compound & system & method & remark & charge state stable throughout the band gap of Al$_{0.25}$Ga$_{0.75}$N [e] \\
\hline
Ga_Al substitutional defect near the Al$_{2}$O$_{3}$/Al$_{0.25}$Ga$_{0.75}$N(0001) interface & a-Al$_{2}$O$_{3}$/Al$_{0.25}$Ga$_{0.75}$N(000$\bar{1}$) N-face, interface 2, 0.9 Å into the a-Al$_{2}$O$_{3}$, site bonded to 1 N and 3 O & TASK & one site in one model; shallow levels aren't counted & 0.00 \\
near-interface Si dangling bond (three N neighbours) with an extra Cl, Si$_{3}$N$_{4}$ on polar-face Al$_{0.25}$Ga$_{0.75}$N & amorphous Si$_{3}$N$_{4}$ on Al$_{0.25}$Ga$_{0.75}$N(000$\bar{1}$) (N face), interface no. 2, 5.1 Å from the interface into the Si$_{3}$N$_{4}$ & HISS & one site in one model; shallow levels aren't counted; a lower structure may be missing & 0.00 \\